Computed values

According to r2SCAN+rVV10 with HSE06 band edges, a film of PtCoO2(0001) on Si(111) (remark: this method failed a lab check: a barrier's change between two metals on one substrate) has an n-type Schottky barrier of 0.528 eV and a p-type Schottky barrier of 0.588 eV.

According to r2SCAN+rVV10 with HSE06 band edges, Fm-3m Pt(100) on I41/a SrMoO4(001) (remark: this method failed a lab check: a barrier's change between two metals on one substrate) has an n-type Schottky barrier of 1.39 eV and a p-type Schottky barrier of 3.80 eV.